Ta substituting for V in VMoN2 [P-6m2] (1 in 9) was studied in r²SCAN, where its substitution energy equals 0.36 eV.
Zn_Ni in Ir7Ni [Fm-3m, #225] (sublattice concentration 1/4) was studied in HSE (remark: doubtful: it includes the strain energy of another functional's geometry), where its substitution energy equals -0.44 eV.
Sr3Pd2As3 (110) [Cmcm, #63] (d_slab = 8.1 Å) was studied in GGA-PBEsol, where its density of states within about 0.2 eV of the Fermi level equals 0.589 states/eV per atom.
Within WC, the (001) surface of TiMnSb [P4/nmm] (18.1 Å film) (remark: doubtful: it includes the strain energy of another functional's geometry) is found to have a surface energy of 0.67 J/m².
Within GGA-PBEsol, Ti3Mo3Al2 (10-10) [R32, #155] (d_slab = 8.1 Å) is found to have a density of states within about 0.2 eV of the Fermi level of 1.071 states/eV per atom.
Within HSE, Ta_Ga^× in Hf3Ta2Ga3 [P-31m, #162] (cell size N_atoms = 48) is found to have a density of states within about 0.4 eV of the Fermi level of 0.379 states/eV per atom.
Within HSE, Sn_Sb (site 1 of 3) in ordered AlAs0.5Sb0.5 [Cm, #8] (sublattice concentration 1/8) is found to have a substitution energy of 0.70 eV.
Within r²SCAN, Y_Pt^× (12-fold site) in YPt3P [I4mm, #107] (cell size N_atoms = 25) is found to have a density of states within about 0.4 eV of the Fermi level of 0.398 states/eV per atom.